DFT results

crystal & symmetry & system & functional & remark & result \\
\hline
InGaS$_{3}$ & C2/m & (001)-plane biaxial strain: -0.5% & DFT (PBEsol) & doubtful & hole mass (harmonic mean over directions) 0.961 m_e \\
LaYLuScO$_{6}$ & R3 & - & DFT (PBEsol) & - & hole mass (harmonic mean over directions) 1.298 m_e \\
Al$_{6}$NP$_{5}$ & C222 & - & mBJ & - & hole mass (harmonic mean over directions) 0.784 m_e \\
B1 silver monochloride & - & (001)-plane biaxial strain: +0.5% & TASK & - & hole mass (harmonic mean over directions) 0.659 m_e \\
elemental sulfur & P3$_{2}$21 & - & r2SCAN+D4 & - & hole mass (harmonic mean over directions) 1.468 m_e \\
LaLuTa2O8 & C2 & -3.6% biaxial strain in the (100) plane, other dimensions held & DFT (PBEsol) & - & hole mass (harmonic mean over directions) 2.332 m_e; energy relative to the unstrained cell 42.69 meV/atom; mean in-plane stress, positive in tension -15.88 GPa \\
AuSbV$_{2}$O$_{7}$ & C2 & (001)-plane biaxial strain: -1.5% & DFT (PBEsol) & doubtful & hole mass (harmonic mean over directions) 1.680 m_e \\
cadmium silicon diarsenide & I$\bar{4}$2d & cell parameters taken from ZnSiAs$_{2}$ & GLLB-SC & - & hole mass (harmonic mean over directions) 0.277 m_e \\
PIN & Amm2 & +2% biaxial strain parallel to (100), zero out-of-plane strain & mBJ & - & hole mass (harmonic mean over directions) 0.962 m_e \\
Ba$_{2}$TiSnO$_{6}$ & P4/mmm & uniaxially strained by +3% along [100] & DFT (PBEsol) & - & hole mass (harmonic mean over directions) 1.082 m_e; energy relative to the unstrained cell 9.282 meV/atom; uniaxial stress, positive in tension 7.480 GPa \\
In4SeS3 & Pm & +3.6% shear strain between [001] and [010] & DFT (PBE) & doubtful: it relaxed to a cell whose proportions differ from the given one's by over 8% & hole mass (harmonic mean over directions) 0.690 m_e; energy relative to the unstrained cell 1.614 meV/atom; shear stress 0.541 GPa \\
ordered Na$_{0.5}$Li$_{0.5}$GaSe$_{2}$ & C222$_{1}$ & uniaxially strained by +1% along [010] & DFT (PBE) & - & hole mass (harmonic mean over directions) 1.126 m_e \\
AlB$_{2}$N$_{3}$ & P6$_{3}$/mmc & - & GLLB-SC & doubtful & hole mass (harmonic mean over directions) 1.228 m_e \\
ordered AlSb$_{0.6}$As$_{0.4}$ & I$\bar{4}$m2 & - & LAK & - & hole mass (harmonic mean over directions) 0.226 m_e \\
Zn$_{4}$HfSiO$_{8}$ & I$\bar{4}$ & - & DFT (PBE) & doubtful & hole mass (harmonic mean over directions) 3.499 m_e \\
Hf$_{2}$N$_{2}$O & C2/c & (001)-plane biaxial strain: -3% & r2SCAN meta-GGA & doubtful & hole mass (harmonic mean over directions) 0.730 m_e; energy relative to the unstrained cell 37.53 meV/atom \\
strontium tin oxide & P6$_{3}$mc & - & r2SCAN+rVV10 & - & hole mass (harmonic mean over directions) 1.875 m_e \\
SnGeS2 & Pmn21 & - & DFT-LDA & - & hole mass (harmonic mean over directions) 0.243 m_e; shear modulus (Hill average) 30.82 GPa; Young's modulus (Hill average) 76.97 GPa; Poisson's ratio (Hill average) 0.249 \\
disodium telluride & Fm$\bar{3}$m & - & DFT (PBEsol) & - & hole mass (harmonic mean over directions) 0.617 m_e \\
β-trigermanium tetranitride & - & +2% biaxial strain parallel to (0001), zero out-of-plane strain & DFT (PBE) & doubtful & hole mass (harmonic mean over directions) 3.841 m_e; energy relative to the unstrained cell 12.30 meV/atom \\
half-Heusler TaFeSb & - & - & GLLB-SC & - & hole mass (harmonic mean over directions) 0.965 m_e \\
VFeBi & F$\bar{4}$3m & - & SCAN & - & hole mass (harmonic mean over directions) 1.029 m_e \\
calcium metavanadate & C2/m & - & DFT (PBE) & doubtful & hole mass (harmonic mean over directions) 6.223 m_e \\
Ge2SSe & P21/m & -1.5% uniaxial strain along [010] & DFT-LDA & - & hole mass (harmonic mean over directions) 0.378 m_e; energy relative to the unstrained cell 1.120 meV/atom; uniaxial stress, positive in tension -1.155 GPa \\
Ag$_{2}$LiScCl$_{6}$ & Fm$\bar{3}$m & at p = 6 GPa & GLLB-SC & doubtful & hole mass (harmonic mean over directions) 1.236 m_e \\
antifluorite sodium monoxide & - & - & DFT-LDA & doubtful & hole mass (harmonic mean over directions) 5.016 m_e \\
CaF2 & Fm-3m & +0.5% biaxial strain in the (111) plane & AM05 & - & hole mass (harmonic mean over directions) 1.957 m_e; energy relative to the unstrained cell 0.100 meV/atom; mean in-plane stress, positive in tension 0.619 GPa \\
ordered SnS$_{0.5}$Se$_{1.5}$ & C2/m & - & PBEsol+D3 & doubtful & hole mass (harmonic mean over directions) 0.705 m_e \\
Sc$_{2}$Ge$_{2}$Te$_{5}$ & P$\bar{3}$m1 & - & GLLB-SC & - & hole mass (harmonic mean over directions) 0.534 m_e \\
SbPbPO6 & P312 & - & mBJ & - & hole mass (harmonic mean over directions) 0.730 m_e \\
MgZn$_{2}$O$_{3}$ & Cm & (001)-plane biaxial strain: +1% & DFT (PBE) & - & hole mass (harmonic mean over directions) 0.702 m_e; energy relative to the unstrained cell 1.516 meV/atom; mean in-plane stress, positive in tension 1.995 GPa \\
GaAlO$_{3}$ & Cm & +3% uniaxial deformation along [001], cell otherwise fixed & DFT (PBEsol) & - & hole mass (harmonic mean over directions) 3.443 m_e; energy relative to the unstrained cell 9.059 meV/atom; uniaxial stress, positive in tension 9.992 GPa \\